[HSE06] HfO2 in Pca21, Ta substitutional on Hf adjacent to a N substitutional on O, charge +1, spin 1/2, on the O site with 3 Hf at a mean 2.10 Å, about C1 symmetry, nucleus: Hf with 6 O at 2.03 to 2.24 Å and 1 N at 2.26 Å, 2.26 Å from the atom with the most spin (remark: hardly checked against measurements for such a metal; the electron may be partly the host's own; the isotropic part lacks core polarization): smallest-magnitude principal value of the ¹⁷⁷Hf hyperfine tensor = -17.1 MHz, ¹⁷⁷Hf HFC principal value Aii (second largest in magnitude) = -17.2 MHz, largest-magnitude principal value of the ¹⁷⁷Hf hyperfine tensor = -18.3 MHz